According to r2SCANh, triclinic Ag8MnAs7Se16 [P-1] has a maximum atomic magnetic moment μ_max of 4.44 μ_B and a saturation magnetization of 0.08 T.
According to r2SCAN+rVV10, tetragonal LaCoSi3 [I4mm] has a modulus of rigidity (G) of 78 GPa and a modulus of elasticity in tension of 193 GPa.
At the rev-vdW-DF2 level, monoclinic Ga8Ge3SbBr32 [C2/m] (remark: the magnetic order is undecided) shows a maximum atomic magnetic moment μ_max of 0.37 μ_B and a saturation magnetization of 0.01 T.
According to HSE06+D3, tetragonal Na4SeS [P4/mmm] has a heat of formation of -1.25 eV per atom.
At the r²SCAN level, olivine-type LiMgPO4 shows a modulus of rigidity (G) of 66 GPa and a modulus of elasticity in tension of 161 GPa.
At the r²SCAN level, tetragonal RuNbO4 [I41md] shows a net magnetic moment μ of 0.17 Bohr magnetons per atom.
According to r2SCANh, monoclinic Hf8Si(CN2)3N10 [C2/m] (without spin polarization) has a theoretical E_gap of 2.36 eV.
According to r²SCAN, the (210) surface of pyrite-type MgTe2 [Pa-3] has a surface formation energy of 0.40 J/m2.